{"formula": "AsTe3", "sg": "No. 230", "case": "(2 1 1) face", "xc": "r2SCAN+rVV10", "surface energy [J/m2]": 0.28}